Simulation summary

At the PBE level, Nd2O2S (space group No. 164) shows a ρ_calc of 6.21 g/cm^3 and a formation energy with respect to competing phases of -112 meV/atom. As measured, it has a density of 6.46 g/cm³ (293 K).
At the r2SCAN level, GdYGa2Al2 (space group No. 187) shows a volume of 22 Å³ per atom.
According to r2SCAN, ZrMn2FeIr4 (space group No. 139) has a total magnetic moment per atom of 0.5 μB/atom.
According to r2SCAN, NaAgO (space group Cmme) has a ρ_calc of 5.32 g/cm^3, a formation energy with respect to competing phases of 23 meV/atom and a cohesion energy of 3.14 eV per atom.
At the r2SCAN+D4 level, BiBr3 (space group No. 62) shows a lattice energy (E_latt) of 107.7 kJ mol⁻¹.
According to PBE, alpha-Al2O3 (space group R-3c) has a formation energy from the elements of -3.0 eV per atom. In experiments on Al2O3 (R-3c), the formation enthalpy is -1675 kJ/mol (corundum, 298 K).
According to r2SCAN+rVV10, Ag2NiBr6 (space group No. 148) has a formation energy from the elements of -0.4 eV per atom.
At the PBE level, Cs3MoF6 (space group No. 14) shows a computed direct band gap of 1.96 eV.
According to r2SCAN+rVV10, Na2PdO2 (space group C2/m) has a modulus of elasticity in shear of 27 GPa and a modulus of elasticity in tension of 74 GPa.
According to r2SCAN+U, Cs5Co2O7 (space group P21/c) has a ρ_calc of 4.35 g/cm^3, a formation energy with respect to competing phases of 79 meV/atom and a DOS at EF of 0.72 per eV per atom.
At the G0W0@r2SCAN level, Rb2MgSbI (space group No. 129) (start: r²SCAN) shows a lowest direct QP gap from one-shot GW starting from r2SCAN of 2.15 eV and a smallest vertical gap minus band gap by single-shot GW on r2SCAN orbitals of 0.00 eV.
According to r2SCAN+U, double perovskite Sr2CoFeO6 (space group Fm-3m) has a formation energy from the elements of -2.1 eV per atom.
At the HSE06 level, Ba3AsN (space group No. 176) shows a volume of 31 Å³ per atom.
According to HSE06, Ag3AsSe4 (space group No. 217) has a computed bandgap energy of 0.6 eV.
At the r2SCAN+rVV10 level, TlNbO4 (space group No. 109) shows a formation energy from the elements of -2.0 eV per atom.
According to r2SCAN, TiCuB (space group No. 62) has a volume of 11 Å³ per atom.
At the PBE level, Sc2O3 (space group No. 167) shows a formation energy from the elements of -3.5 eV per atom. When Sc2O3 (Ia-3) is measured, the formation enthalpy is -1870 kJ/mol.
According to r2SCAN+rVV10, K4TlI5 (space group No. 87) has a volume of 43 Å³ per atom.
According to the learned potential PET-OMat (on structures that it relaxed and DFT didn't), Na3CoO4 (space group No. 2) (ion: Na, by: vacancy) has a MLIP energy barrier for sodium migration via the vacancy mechanism of 0.59 eV and an Em(V_Na) for 3D percolation (MLIP) of 0.94 eV.
At the r2SCAN level, L12 Ni3Al shows a total magnetic moment per atom of 0.2 μB/atom. Experiment gives it a saturation moment per atom of 0.0575 μB (L12).
At the r2SCAN level, Li3BAs2Se8 (space group No. 81) shows a partial charge on selenium from Bader analysis of -0.58 e.
According to r2SCAN, EuAgP (space group P63/mmc) has a compression modulus of 66 GPa.
According to r2SCAN+U, CeMo2O7 (space group No. 11) has a maximum local magnetic moment of 0.93 μB, a magnetization of 0.00 T and a FM stabilisation energy against the most favourable competing order of -17.5 meV per magnetic atom.
At the PBE level, Rb2Cu2TiS4 (space group No. 132) shows a ρ_calc of 3.68 g/cm^3, a formation energy with respect to competing phases of -65 meV/atom and a cohesion energy of 3.97 eV per atom.
According to r2SCAN, BaRe2B6 (space group No. 71) has a ρ_calc of 9.82 g/cm^3, a formation energy with respect to competing phases of 224 meV/atom, a cohesion energy of 6.24 eV per atom and a DOS at EF of 0.25 per eV per atom.
At the r2SCAN level, Y2RuZn3 (space group No. 63) shows a volume of 18 Å³ per atom.
At the PBE level, KSbB2O6 (space group No. 9) shows a ρ_calc of 3.56 g/cm^3 and a cohesion energy of 5.50 eV per atom.
According to PBE, Ti2Ni2In (space group P4/mbm) has a formation energy from the elements of -0.4 eV per atom.
According to r2SCAN, Th3O4NH (space group No. 119) has a computed bandgap energy of 3.1 eV.
At the r2SCAN level, LiMn6Ga2Sn4 (space group No. 191) shows a formation energy from the elements of -0.1 eV per atom.
At the r2SCAN+rVV10 level, SiAs2 (space group P3) shows a total magnetic moment per atom of 0.0 μB/atom.
At the r2SCAN level, Ra2PbO4 (space group No. 55) shows a first-step weight loss due to O2 release of 2.2 %.